Compound, Symmetry, System, Functional, Remark, Result
HfZr2Ti3N6, Cm, -, DFT (PBEsol), -, formation enthalpy -1.92 eV/atom
Ti₂Nb₃N₅, R3̄m, -1% isotropic strain within the (112̄0) plane, MACE-MPA-0 (machine-learned potential), -, strain energy 2.976 meV per atom; average in-plane stress (tensile positive) -4.665 GPa
Zr₄Mo₂CN, P3̄m1, -, DFT (PBEsol), doubtful: it includes the strain energy of another functional's geometry, formation enthalpy -0.54 eV/atom
Pt₆AgZn, P4/mmm, -, DFT (PBE), -, average DOS within approximately ±0.2 eV of the Fermi level 0.771 states/eV per atom
Mg₄Se₃Te, P3m1, -, DFT (r2SCAN), -, formation enthalpy -1.35 eV/atom
TiZr₂VN₄, P4mm, -, MACE-MPA-0 (machine-learned potential), -, volume 11.0 Å^3/atom
TaNbCo₄, R3̄m, -, DFT (LDA), doubtful: it includes the strain energy of another functional's geometry, formation enthalpy -0.27 eV/atom
Ba₂NbSnO₆, P4/mmm, -, DFT (PBE), -, volume 15.0 Å^3/atom
In6GaP5As2, I4mm, +2.4% biaxial strain in the (001) plane, WC, "doubtful: the average over energy may be far from the value at the Fermi level itself, and can even change the other way", average DOS within approximately ±0.4 eV of the Fermi level 0.476 states/eV per atom
NiAl₅, P4/mmm, -, DFT (LDA), -, average DOS within approximately ±0.2 eV of the Fermi level 0.397 states/eV per atom
Ni₆MgAlC₂, P4/mmm, +1.5% isotropic strain within the (001) plane, PET-OMAD-S (machine-learned potential), -, volume 10.8 Å^3/atom
Hf₂TiN₃, Immm, -0.8% isotropic strain within the (001) plane, DFT (PBE), -, longest center-to-vertex distance in the Hf coordination polyhedron 2.255 angstrom; lattice strain Δd/d0 of the (001) planes 0.588 %
Ga₅AlAs₆, Cm, +0.5% isotropic strain within the (001) plane, DFT (r2SCAN), -, unit-cell edge length a 14.95 angstrom; unit-cell parameter b 4.018 angstrom; lattice parameter c 9.525 angstrom; density 4.981 g/cm3; ⟨dNN⟩ 2.455 angstrom; shortest Ga nearest-neighbour distance 2.449 angstrom
anti-K2NiF4-type Ca₄P₂O, -, -, WC, -, theoretical Eg^dir 1.348 eV
SnZnO2, P4mm, -, SevenNet-l3i5 (machine-learned potential), doubtful: it includes the strain energy of another functional's geometry, formation enthalpy -1.15 eV/atom
Cd2SeSO8, Amm2, +1.6% biaxial strain in the (001) plane, GLLB-SC, -, harmonic average of the effective mass of holes over crystal directions 2.043 m₀